formula & symmetry & case & method & remark & result \\
\hline
ZnInGaO4 & R3m & interstitial B & r²SCAN with HSE06 band edges & a lower state may be missing; a further charge may be stable & most positive stable charge 3 e; minimum stable charge q$_{min}$ 2 e \\
tetragonal (P42/nmc) Hf0.5Zr0.5O2 with Ga on 6.25% of the cation sites and compensating vacancies on 1.56% of the O sites & - & clamped to the polar phase's (001) plane at -2% biaxial strain, in its own lowest orientation, one quasi-random Hf15Zr15Ga2O63 cell & DFT-LDA & not checked against measurements & mean high-frequency relative permittivity 5.32 \\
H-covered GaN(0001), strained by −1.5% in its plane & - & reaction H* + H* → H2(g) (recombinative desorption) at two neighbouring top atoms (Ga-H and Ga-H), H on three top atoms in four, 1.02 nm² cell & ωB97M-V//r²SCAN+rVV10 & r2SCAN+rVV10 missed its lab check on barriers & forward reaction barrier, E$_{a}$,fwd 2.92 eV; E$_{a}$,rev (from adsorbed products) 0.46 eV \\
Ge_i in amorphous Al$_{2}$O$_{3}$ & - & ensemble mean over amorphous models, lowest-energy site in each & r2SCAN meta-GGA & not checked against measurements; a learned potential made the glass & (+4/+2) charge transition level above the VBM 0.98 eV; (+2/0) charge transition level above the VBM 2.93 eV \\
initially bare Al(111), after adsorbing 10.9 H per nm² & - & 0.83 nm² cell & RPBE//r²SCAN+rVV10 & a rebuilt layer, which a real surface needn't reach; r2SCAN+rVV10 missed its lab check on level shifts & vacuum level relative to the Fermi level 4.11 eV; Φ(modified) − Φ(unmodified) 0.09 eV \\
interfacial Ni in the Ir(111)/Ti-TiN(111) coincidence interface (Ti-terminated TiN) & - & 1 solute per 1.02 nm², 16:13 surface unit cell match, twist angle 13.9°, TiN strain 0.8% and 0.8% & RPBE & the same calculation in r2SCAN missed its lab check; an idealized interface, with no sites tried inside the TiN; the conductor would break within itself first & Rice-Wang change in work of separation per solute atom, solute on the Ir fracture surface (negative if embrittling) 0.02 eV \\
pristine Ru(0001) & - & Mo atom (in Cl3MoO; bonded to O and 3 Cl, and to 2 Ru of the surface) of the adsorbed product of the step MoOCl4 → MoOCl3* + Cl*, surface coverage 0.99 nm⁻² & r²SCAN on r²SCAN+rVV10 geometries & the product may have lower forms & Mo Bader charge (ground state) 1.50 e; Bader charge on Mo in the core-hole state, including the charge of the hole 1.08 e; extra electrons in the adsorbate's Bader volumes with the core hole relative to the ground state (overestimate of charge transfer) 1.23 \\
4H-SiC & P6$_{3}$mc & pair made of beryllium at the silicon position and hydrogen in an interstitial position ($\mathrm{Be_{Si}}$–$\mathrm{H_{i}}$), Si site with quasi-cubic stacking, spin magnetic moments of 1 μB in the 0 charge state and 0 μB in the -1 charge state, with the -1 state in a metastable atomic configuration & DD-r²SCAN & from an extrapolated curve; such values missed their lab check & energy released on relaxing charge state 0 from the equilibrium geometry of charge state -1 to its own 0.28 eV; electron–phonon coupling strength (Huang–Rhys factor) in charge state 0, from the geometry of charge state -1 4.7 \\